DFT results

InN (F-43m), (110) surface, 8.9 Å film / PBE / nearest-neighbor distance averaged over all atoms: 2.142 angstrom / z_max − z_min of the slab's atomic positions: 7.254 angstrom / shortest interatomic distance: 2.084 angstrom
monoclinic bismuth arsenide (C2/m) / vdW-DF-cx (remark: doubtful) / average DOS within approximately ±0.2 eV of the Fermi level: 0.085 states/eV per atom
ZrTe (P-6m2), neutral Te-on-Zr antisite, 36-atom cell, Te-rich / PET-MAD-S 1.6 (machine-learned potential) / defect formation enthalpy ΔHf: 1.74 eV
Mo1 Se1 Te1, 2D sheet / SCAN (remark: doubtful) / IP: 5.30 eV
Zr10CuAuSn6 (P-31m) / r2SCAN+rVV10+SOC / V/N: 21.2 Å³ per atom
Ga2Al3 (C2/m), Sn substituting for Ga, 1 in 16 / r2SCAN (remark: doubtful: it includes the strain energy of another functional's geometry) / ΔE_sub: 0.73 eV
orthorhombic Ir3 Pd1 Si8 (Cmmm) / r2SCAN+rVV10 / average DOS within approximately ±0.4 eV of the Fermi level: 0.253 states/eV per atom
hexagonal Nb1 Se2 Te2 W1 (P6̄m2) / r2SCAN+rVV10 (remark: doubtful) / average DOS within approximately ±0.4 eV of the Fermi level: 0.474 states/eV per atom
Si2CGe (P3m1), S substituting for C, 1 in 9 / PBE / ΔE_sub: -0.54 eV
tetragonal C8 Nb5 W3 (I4/mmm) / LAK (remark: doubtful: it includes the strain energy of another functional's geometry) / ΔE_mix vs. Fm3̄m NbC and Fm3̄m WC: -5.633 meV per atom
(110) monoclinic ordered Zr₀.₅Ti₀.₅Si₂ surface (C2/m), 3.5 Å film / PBE / workfunction: 3.25 eV
orthorhombic ordered Sn₀.₂₅Ge₀.₂₅Si₀.₅O₂ (Cmm2), neutral O monovacancy (V(O)) (next to 1 Ge, 1 Si and 1 Sn), 24-atom cell / PBEsol / calculated widest band gap in the vicinity of the Fermi level: 1.916 eV / calculated gap between the highest occupied and lowest unoccupied levels: 1.916 eV